Calculations on La$_2$Ni$_2$In (Pbam) with r²SCAN yield a volume of 22.9 Å³/atom.